4H-carborundum, interstitial hydrogen atom neighboring a silicon antisite on the carbon site, 4H polytype, charge 0, spin 1/2, on the hexagonal site of C, about Cs symmetry, nucleus: Si with 1 H at 1.84 Å, 3 C at 1.87 to 1.88 Å and 1 Si at 2.18 Å, 1.84 Å from the atom with the most spin / r2SCAN on HSE06 geometries (remark: this charge is never the stable one) / N↑ − N↓ in the atom's Voronoi cell: 0.099 electrons
S-site Pb in free-standing 2H-MoS2 single layer / HSE06 (remark: not checked against measurements) / formation energy when neutral (from fcc Pb and α-S): 2.64 eV
Ru2Al3 (#139), magnesium-for-aluminum substitution, aluminum site, Wyckoff 2a / PBEsol (remark: not checked against measurements) / formation energy relative to the most stable Mg site in the extreme Ru-rich limit, where a native defect has zero formation energy: 0.06 eV / formation energy relative to the most stable Mg site in the extreme Al-rich limit, where a native defect has zero formation energy: 0.95 eV / ΔEf relative to the most stable Mg site (midpoint chemical potentials): 0.06 eV
LiRh2Ge (#225), cell and coordinates from the r²SCAN meta-GGA / LAK / product of bulk resistivity and electron mean free path, ρ₀λ, for constant mean free path: 11.0 ×10⁻¹⁶ Ω m²
clean W(110), reacted O2 (split into 2 × O (on W)), surface coverage 0.88 nm⁻² / r2SCAN on r2SCAN+rVV10 geometries (remark: other products may be lower) / Φ (with adsorbate): 4.94 eV
the gas-phase dissociative ionization e⁻ + Al(allyl)2 → Al(allyl)⁺ (rearranged) + allyl + 2 e⁻ / ωB97M-V//ωB97X-D3(BJ) (remark: not checked against measurements) / 0 K thermochemical limit for the reaction: 8.56 eV
gas-phase ligand-exchange reaction AlCl3 + SiH2I2 → AlCl2I + SiH2ClI / ωB97X-D3(BJ) / entropy change of the reaction at 298 K and 1 bar: 15.4 J/(mol K) / ΔZPE_rxn: 0.6 kJ/mol
aluminum (110) surface, bare before adsorption, with 2.2 × 10¹⁴ Cl atoms/cm² adsorbed, in-plane supercell area: 0.90 nm2 / rev-vdW-DF2//r2SCAN+rVV10 (remark: r2SCAN+rVV10 missed its lab check on level shifts) / work function Φ: 5.18 eV / ΔΦ relative to the unmodified surface: 0.92 eV
low-density amorphous InGaZnO4 (5.53 g/cm³), In atom (bonded to 5 O; 3.62 Å from the defect) at interstitial H (charge +1; as a hydroxyl; nearest metals In at 2.7 Å, In at 2.7 Å, Ga at 2.9 Å, In at 3.6 Å and Ga at 4.0 Å) / HSE06 on r2SCAN geometries (remark: such values missed their lab check, which had only other elements; a learned potential made the glass) / nuclear quadrupole interaction constant C_Q(¹¹⁵In): 165 MHz
HO2⁻-mediated Si–H bond oxidation of the SiGe model cluster Si(GeH3)(OH)2–H in aqueous solution, with 3 extra water molecules treated explicitly, 1 mol L⁻¹ etchant, oxidation via a multistep mechanism / ωB97M-V/SMD//B3LYP-D4 (remark: this method missed its lab check) / electronic energy of the pre-reaction complex with respect to the separated reactants: -74.5 kJ/mol / electronic energy of TS1 (Si–O bond formation) relative to the isolated reactants: -53.2 kJ/mol / electronic energy of the intermediate (IM, adduct) relative to the separated-reactant asymptote: -74.1 kJ/mol / electronic energy of the second transition state relative to the separated reactants (H-O forms, Si-H breaks and O-O breaks): -6.8 kJ/mol / ΔEel(separated reactants → product complex): -524.3 kJ/mol
As dangling bond (backed by one As, one Ga and one In) with added H near the interface of Al2O3 on As-terminated In0.5Ga0.5As(001), In0.5Ga0.5As side of interface 2 with Al2O3 (lower In0.5Ga0.5As(001) face, As-terminated), distance 1.3 Å / HSE06 (remark: one site in one model; a lower structure may be missing; not checked against measurements) / passivation reaction energy Er (products minus reactants) using H2 molecules as the reference, with the Fermi level halfway between the In0.5Ga0.5As band edges: -0.28 eV
oxygen interstitial (O_i) in amorphous Ga-Zn oxide with Ga:Zn = 1:2, where the defect of charge 0 is a peroxide species, first O coordinated to Ga at 1.90 Å and Zn at 2.08 Å, second to Zn at 1.92 and 1.98 Å, EF at the bottom of the conduction band, with respect to 1/2 O2 / HSE06 (remark: a learned potential made the glass; not checked against measurements, and a related check on crystals missed; one site in one model) / formation energy in charge state 0: 0.41 eV / formation energy in charge state -2: -1.69 eV
clean Ru(0001), band of the in-plane vibration of H bonded to three Ru (the lower in wavenumber of 2 such; one mode per cell) at the reacting site before the step Me* + H* → CH4 (earlier: CH4 dissociates at a bond to H), slab model with a cell area of 1.0 nm² / r2SCAN+rVV10 (remark: not checked against measurements) / infrared intensity per cell for polarization perpendicular to the surface: 0.4 km/mol
free-standing (001) slab of polar orthorhombic (Pca21) ZrO2 with 6 cation layers, 1 × (2 Cl in place of one O) on each side of the 27 Å² cell, polar c-axis, sides named by the as-cut polarization direction / PBEsol on r2SCAN+rVV10 geometries (remark: not checked against measurements; the film left that phase as it relaxed, and what it became depends on the search) / surface excess energy per unit area, averaged over the top and bottom surfaces and referenced to the crystal and free HCl and H2O at 0 K: 0.882 J/m² / formation energy relative to bulk monoclinic P21/c and gas-phase HCl and H2O at 0 K: 297.1 meV per cation / ΔE_vac (P+ surface minus P− surface): -0.01 eV
oxygen interstitial (O_i) in amorphous In-Zn oxide with In:Zn = 1:2, at a site where it rests at charge 0 as a peroxide ion, with O bonded to Zn at 1.99 Å, In at 2.13 Å, Zn at 2.45 Å, and O bonded to Zn at 2.08 Å, In at 2.30 Å, In at 2.31 Å, Fermi level at the conduction band minimum, against ½O2 / HSE06 (relaxed in HSE06) (remark: a learned potential made the glass; not checked against measurements, and a related check on crystals missed; one site in one model; includes a lasting rearrangement of the glass) / formation energy in charge state -2: -0.80 eV
elementary step SiH3OC(CH3)(CHC(CH3)(O))(ads) → acac(ads) + SiH3(ads) on the Ni(111) surface, acac: acetylacetonate / harmonic transition-state theory on optB88-vdW//rev-vdW-DF2 (remark: the same calculation in rev-vdW-DF2 missed its lab check on barriers; a lower, chelated state may have been missed; the path may rise further; it probably has a faster way to split; only an estimate, as no saddle converged) / log10(k1/s⁻¹), forward step, T = 200 °C: 10.0 / log10(k1/s⁻¹), forward step, T = 300 °C: 10.3 / log10(k1/s⁻¹), forward step, T = 400 °C: 10.6